Simulation summary

saddle point for the gas-phase AlH(CH<sub>3</sub>)Cl + SiH<sub>4</sub> → AlH<sub>2</sub>Cl + SiH<sub>3</sub>CH<sub>3</sub> ligand-exchange reaction, on the singlet potential energy surface by ωB97X-D3(BJ) -> unsigned imaginary frequency ν<sub>i</sub> 399 cm^-1, internuclear distance R(Al–Si) of the additional bond between the two reactant fragments 2.59 Å, Mayer bond order (MBO) of the additional Al–Si bond linking the reactants 0.34, q<sub>Hirshfeld</sub> (first reactant fragment) -0.01 e
Ga<sub>2</sub>O<sub>3</sub> (amorphous), Ga atom (bonded to 5 O; 2.71 Å from the defect) at an O vacancy holding two H (charge +2; as one H on metal and a hydroxyl; the missing O was bonded to 3 Ga; nearest metals Ga at 1.9 Å, Ga at 2.3 Å, Ga at 2.5 Å, Ga at 2.7 Å and Ga at 2.9 Å) by r2SCAN (remark: such values missed their lab check; a learned potential made the glass) -> nuclear quadrupole coupling constant C_Q of ⁷¹Ga 20.9 MHz, EFG tensor asymmetry 0.67
the aqueous conversion of [Cu(CN)2(H2O)]⁻ (T-shaped, singlet, ligand bound by 2 C) to [Cu(CN)2(H2O)2]⁻ (seesaw, singlet, ligand bound by 2 C), balanced by liquid water; ligand, in any protonation state: cyanide by PBE0-D3(BJ)/SMD//B3LYP-D4 with no outer waters (remark: not checked against measurements) -> change in standard Gibbs free energy at 25 °C 13.6 kJ mol⁻¹
α-cristobalite SiO<sub>2</sub>(101) slab carrying 4.9 OCH<sub>3</sub> per nm² of surface, O atom (in OH; bonded to H, and to C of the surface; donating an H bond to O) of reacted atomic O (turned into OH (with H from the slab, on C)), surface concentration Γ = 0.61 nm⁻² by r2SCAN on r2SCAN+rVV10 geometries (remark: other products may be lower) -> net Bader charge of the oxygen atom in the ground state -1.22 e, Bader atomic charge q(O) in the core-hole final state, hole charge counted -0.73 e, increase in the adsorbate's Bader electron population with the core hole (an overestimate of the charge transfer) 0.33
interstitial Ru in amorphous GeSe, total charge 0, sample mean over the set of cells by DD-PBE0 on r2SCAN geometries (remark: not checked against measurements; a learned potential made the glass; a saddle is unconfirmed) -> E<sub>m</sub> (10 Å, from lowest-energy site) 2.65 eV
Nb [Im-3m], B migration by the interstitial mechanism, at the highest saddle for diffusion in three dimensions, B next to 4 Nb by r2SCAN -> shortest B-Nb interatomic distance 2.16 Å, distance from B to the nearest ideal Nb lattice site 1.86 Å, B jump distance 1.66 Å
a-Ga-Zn-O (cation ratio Ga:Zn = 2:1), O atom (neighbours Ga at 1.81 Å (which has 4 O), Ga at 1.84 Å (5 O), Zn at 2.06 Å (4 O)), quenched sample no. 8, free of defects by HSE06 ΔSCF on r2SCAN geometries (remark: not checked against measurements; a learned potential made the glass) -> XPS chemical shift ΔE<sub>b</sub> of the O 1s level relative to its mean in the defect-free film -0.09 eV
a-In-Zn-O (cation ratio In:Zn = 1:1), O atom (bonded to 4 Zn; 2.79 Å from the defect) at an O vacancy holding one H (charge +1; as H on metal; the missing O was bonded to 1 In and 2 Zn; nearest metals Zn at 1.8 Å, In at 2.1 Å, Zn at 2.4 Å, Zn at 3.4 Å and Zn at 3.5 Å) by HSE06 on r2SCAN geometries (remark: such values missed their lab check; a learned potential made the glass; the structure isn't a minimum in HSE06) -> C_Q(¹⁷O) 3.24 MHz
B4 ZnO, gallium incorporated on the zinc sublattice paired with copper incorporated on the zinc sublattice, charge 0, atom: O with 1 Ga at 1.88 Å and 3 Zn at 2.01 to 2.03 Å, 1.9 Å from the defect by PBEsol ΔSCF on r2SCAN geometries (remark: such values missed their lab check) -> O 1s binding energy shift with respect to the pristine bulk 0.57 eV
bare Si<sub>0.5</sub>Ge<sub>0.5</sub>(100) in the p(2×2) buckled-dimer reconstruction, Cl atom (bonded to Hf; one of 2 alike) of intact adsorbed HfCl4, surface concentration Γ = 0.82 nm⁻² by r2SCAN ΔSCF on r2SCAN+rVV10 geometries (remark: not checked against measurements; one random arrangement of the alloy; less sure, as electrons probably drifted into a level that the hole pulls down) -> Cl 2p3/2 binding energy shift relative to Cl bonded to Hf in gas-phase HfCl<sub>4</sub> -2.37 eV, core-hole screening part of the Cl 2p3/2 CLS relative to Cl bonded to Hf in an isolated HfCl<sub>4</sub> molecule -1.91 eV
zircon-type HfSiO<sub>4</sub>, vacant hafnium site paired with phosphorus incorporated on the silicon sublattice, 0 charge state, S = 1/2, symmetry close to C1 by PBEsol on HSE06 geometries (remark: this charge is never the stable one) -> total net spin on hafnium atoms -0.01 electrons, total net spin on oxygen atoms 1.02 electrons, total net spin on phosphorus atoms 0.00 electrons, total net spin on silicon atoms -0.01 electrons
the aqueous cleavage of the Si-C bond of Si(OH)3-CH3 (a cluster model of a low-k organosilicate) by water, 2 further explicit waters, in pure water, direct path with no adduct by ωB97M-V/C-PCM//B3LYP-D4 (remark: this method missed its lab check) -> relative Gibbs energy of the pre-reactive complex (25 °C, separated reactants as zero) 9.5 kJ mol⁻¹, Gibbs energy of the transition state relative to the separated reactants (Si-O forms, Si-C breaks and 3 H transfers, 25 °C) 222.8 kJ mol⁻¹, G(product complex) − G(separated reactants) at 25 °C -74.8 kJ mol⁻¹
(CH<sub>3</sub>)<sub>3</sub>CNH<sub>2</sub>* → CH<sub>3</sub>C(CH<sub>2</sub>)(CH<sub>3</sub>)NH<sub>2</sub>* + H* on Rh(111) precovered with 7.9 CO/nm², 1.01 nm² of surface per periodic cell by r2SCAN+rVV10//rev-vdW-DF2 (remark: the same calculation in rev-vdW-DF2 missed its lab check on clean surfaces' barriers; the slab's lower magnetic state isn't used) -> activation energy from the adsorbed reactant 0.68 eV, TS energy shift, covered minus clean surface, gas-referenced -0.43 eV
tetragonal SrTiO3 [I4/mcm], Cr on Ti's site, net spin 1 μB at charge +1 and 2 μB at charge 0 by r2SCAN + one-dimensional multiphonon theory with HSE06 coupling (remark: the carrier changes its orbital on the way; depends on the cell's size; may include a distortion of the host itself; from an extrapolated curve; such values missed their lab check badly, and real capture can be far faster) -> direct MPE hole capture cross section at room temperature (initial charge 0) 1.2e-14 cm²
ordered Hf<sub>0.5</sub>Zr<sub>0.5</sub>O<sub>2</sub> [Pc], yttrium incorporated on the zirconium sublattice, polar orthorhombic phase, Hf and Zr in alternate (001) planes, charge +1, spin 1, about C1 symmetry, nucleus: Hf with 7 O at 2.05 to 2.22 Å, 3.69 Å from the atom with the most spin by HSE06 (remark: a lower, rearranged state exists; the isotropic part lacks core polarization) -> ¹⁷⁷Hf principal hyperfine coupling constant (smallest in magnitude) -10.4 MHz, ¹⁷⁷Hf A-tensor eigenvalue of intermediate magnitude -11.2 MHz, ¹⁷⁷Hf principal hyperfine coupling constant (largest in magnitude) -11.8 MHz
solid La(C12H22NO2)3 (C12H22NO2 has SMILES CCC(C=C([O-])C(C)(C)C)=NCCOC), molecular crystal, space group P-1, 2 formula units per primitive cell, hypothetical packing copied from the Nd analogue by rev-vdW-DF2 (remark: this method missed its lab check on differences between like compounds; this functional's sublimation energies depend on the pseudopotentials) -> static sublimation energy without vibrational contributions 186.7 kJ mol⁻¹, approximate solid-to-gas enthalpy change at 298 K (static energy change − 2RT) 181.7 kJ mol⁻¹, ΔE (crystal → unrelaxed gas-phase molecules) 200.4 kJ mol⁻¹, single-molecule energy change on optimisation in vacuo from the solid-state geometry -13.7 kJ mol⁻¹
HfO<sub>2</sub>-on-silicon system with (001) substrate orientation, O atom (bonded to 1 H at 0.96 Å and 2 Hf at 2.11 to 2.19 Å; bonded to the added H; 2.3 Å into the amorphous HfO2 from the interface) at an O vacancy with added 2 H (charge +2; 1.4 Å into the amorphous HfO2 from the interface) in a stack by r2SCAN ΔSCF on HSE06 geometries (remark: atoms' shifts narrowly missed their lab check; one small model of the interface; the passivant doesn't stay bonded at the defect) -> O 1s CLS vs. the same atom with the defect absent 2.63 eV
rhombohedral ZnInGaO<sub>4</sub> [R3m], arsenic incorporated on the oxygen sublattice, ordered cell, site: O (nearest neighbors 1 Ga, 3 Zn), charge state: -1, defect conc.: 1e20 cm^-3, temperature: 300 K, relaxation-time approx., carrier scattering excluded by PBEsol (partly with r2SCAN force constants) + T-matrix and Boltzmann transport (remark: the same calculation in r2SCAN missed its lab check on dopants that give free carriers; the defect's scattering is probably a little low; the change in the bonds probably reaches beyond the atoms calculated; the real, disordered material conducts heat much less well) -> phonon frequency at 50% cumulative lattice thermal conductivity 1.2 THz, MFP below which phonons contribute 50% of the lattice thermal conductivity 250 nm
unsupported (0001) film of hexagonal (P-3m1) La<sub>2</sub>O<sub>3</sub>, 8 cation layers thick, hkl relative to a 3.9 Å × 3.9 Å × 6.1 Å cell, unpassivated by one-shot HSE06 on r2SCAN+rVV10 orbitals and geometries (remark: not checked against measurements; the k-mesh can miss a band edge) -> electron affinity E<sub>vac</sub> − E<sub>C</sub> (bulk E<sub>C</sub>, avg. of both faces) 0.89 eV
hydroxylated (-111) surface of monoclinic ZrO<sub>2</sub> with 4.5 bridging OH groups per nm², F atom (bonded to C, and to Zr of the surface) of intact adsorbed octafluorocyclobutane, surface concentration Γ = 0.75 nm⁻² by r2SCAN ΔSCF on r2SCAN+rVV10 geometries (remark: not checked against measurements) -> F 1s binding energy shift relative to F bonded to C in gas-phase C<sub>4</sub>F<sub>8</sub> -0.78 eV, F 1s binding-energy shift excluding final-state relaxation, relative to F bound to C in gaseous C<sub>4</sub>F<sub>8</sub> 0.71 eV, core-hole screening part of the F 1s CLS relative to F bonded to C in an isolated C<sub>4</sub>F<sub>8</sub> molecule -1.49 eV
C2 adsorbed on Si/Ti-terminated Ti5Si3(0001) by rev-vdW-DF2 (remark: the program warned about an electronic state; an adsorbed atom has sunk below the surface) -> minimum bond length from adsorbed-species carbon to surface titanium 1.95 Å, minimum bond length from adsorbed-species carbon to surface silicon 2.14 Å, C–C bond length in the adsorbate 1.56 Å
4H-SiC [P6<sub>3</sub>mc], fluorine at an interstitial site paired with boron incorporated on the silicon sublattice, 4H polytype, charge -1, spin 1/2, on the quasi-cubic site of Si, about C1 symmetry, nucleus: C with 3 Si at 1.80 to 1.83 Å and 1 F at 1.90 Å, with the most spin by DD-PBE0 on HSE06 geometries (remark: this charge is never the stable one) -> ¹³C isotropic hyperfine parameter a<sub>iso</sub> 64.6 MHz, axial component b of the carbon-13 hyperfine tensor (A∥ = a + 2b) 56.4 MHz, integrated spin magnetization in the atom's Voronoi volume 0.582 electrons
Hf<sub>0.5</sub>Zr<sub>0.5</sub>O<sub>2</sub> (tetragonal, P42/nmc, (100) orientation) between the N-terminated (111) faces of two TiN electrodes shorted together, 8 cation planes thick, ordered alloy, clamped to the polar phase's lattice, pseudocubic indices, fourfold axis in the plane along the polar phase's long axis, rock-salt TiN strained to fit the film, abrupt single-domain model by PBEsol with a finer k-mesh on r2SCAN+rVV10 geometries (remark: not checked against measurements; the film didn't stay uniform, so its phase and any polarization are only the starting ones; an electrode reconstructed; an electrode reconstructed in the reference capacitor) -> E(capacitor) − E(same capacitor, polar film) 48 meV per formula unit
diffusion of the pair of substitutional Zn and a vacancy on Al sites in bulk Al3Sc by PBEsol (remark: the same calculation in r2SCAN missed its lab check) -> diffusion barrier 1.03 eV